DFT results

HSE06 gives the (100) Ge3Si surface [P21/m] (13.7 Å film, hydrogen-capped) a CBM depth below vacuum of 3.42 eV.
PBEsol predicts that CsRbAgAuSSe [P1] (remark: doubtful: it relaxed to a cell whose proportions differ from the given one's by over 8%) has a mean atomic volume of 36.3 A^3/atom.
HISS predicts that the (11-20) K6AsBi surface [P-6m2] (5.9 Å film) has a CBM depth below vacuum of 1.65 eV.
BLYP gives a Sb substitutional on Pb in Ag5Pb2O6 [P-31m] (1 in 4) an average DOS within approximately ±0.4 eV of the Fermi level of 0.086 states/eV per atom.
HSE06+D3(BJ) gives a Sb substitutional on Mo in W2TiMoS8 [P3m1] (1 in 4) an average DOS within approximately ±0.4 eV of the Fermi level of 0.147 states/eV per atom.
MS0 predicts that a (100) film of SrInN (about 10 Å thick (on the ordered crystal's own axes), with Li for the outermost In) has an average DOS within approximately ±0.2 eV of the Fermi level of 0.648 states/eV per atom.
HSE06 gives Zr substituting for La in LaBiTe [Pnma] (1 in 8) a calculated widest gap in the density of states around E_F of 0.277 eV and a calculated energy separation between the highest filled and lowest empty states of 0.000 eV.
PET-MAD-S 1.6 (machine-learned potential) predicts that As substituting for Te in Hg3Se2Te [Cc] (1 in 6) has a substitutional energy of 0.90 eV.